Simulation summary

compound & space group & system & theory & result & lab value \\
\hline
cubic antiperovskite Ca$_{3}$OSi & - & Sn substituting for Si, 1 of 7 replaced & r2SCAN & lattice constant a 4.714 Å; mean distance from the doped site to its 12 nearest neighbours 3.369 Å; change in volume per atom 1.140 % & - \\
Nb$_{4}$W$_{3}$ & - & (0001) surface slab, ~13 Å thick ({111} of the parent cubic lattice), outermost W replaced by V & HSE06 & calculated band gap 0.00 eV & - \\
BaSr$_{2}$Te$_{3}$ & No. 15 & - & PBEsol & hole mass (harmonic mean over directions) 0.342 m_e; shear modulus (Hill average) 20.07 GPa; Young's modulus (Hill average) 50.37 GPa; highest zone-centre vibration of the computed cell 137.1 cm⁻¹; Poisson's ratio (Hill average) 0.255; longitudinal speed of sound in a polycrystal 3.470 km/s & - \\
MgSnGeO3 & Cm & - & PBEsol & median energy of the optical transitions 4.871 eV; hole mass (harmonic mean over directions) 1.532 m_e & - \\
NTi$_{2}$Zn & No. 194 & - & HSE06 & density of states within about 0.4 eV of the Fermi level 0.353 states/eV per atom & - \\
PbSiO3 & Pm-3m & - & CAM-B3LYP & calculated band gap 6.10 eV & - \\
AlPO4 & Cmcm & Ge substituting for P, 1 in 8 & PET-OMat-S (machine-learned potential) & substitution energy 4.32 eV & - \\
LaAuSi & P-6m2 & (11-20) surface, 10.8 Å film & PBEsol & work function 3.79 eV & - \\
AlAu$_{4}$Ti$_{3}$ (100) surface & No. 139 & t$_{film}$ = 4.4 Å & PBEsol & net magnetic moment 0.36 μB per atom & - \\
Mo & - & - & r2SCAN & density of states within about 0.4 eV of the Fermi level 0.623 states/eV per atom; shear modulus (Hill average) 123.6 GPa; Young's modulus (Hill average) 322.1 GPa; elastic constant C11 487.9 GPa; elastic constant C12 164.0 GPa; elastic constant C44 103.1 GPa & shear modulus = 125 GPa (bcc, polycrystal), Young's modulus = 324 GPa (wire), C11 = 460 GPa (single crystal, 293 K, ultrasonic), C12 = 176 GPa (bcc, single crystal, 298 K), C44 = 109.2 GPa (bcc, 298 K) \\
MoReS$_{3}$Te & No. 6 & - & vdW-DF-C09 & density of states within about 0.4 eV of the Fermi level 0.432 states/eV per atom & - \\
CrPS3Te & C2/m & sheet, 2 layers & mTASK & ionization potential 6.10 eV & - \\